Simulation summary

Compound & Method & Remark & Migration barrier of the interstitial B [eV] \\
\hline
B diffusion in the fcc Rh matrix, away from grain boundaries & PBEsol & the same calculation in r2SCAN missed its lab check & 2.31 \\
B diffusion in bulk bcc W & PBEsol & the same calculation in r2SCAN missed its lab check & 1.60 \\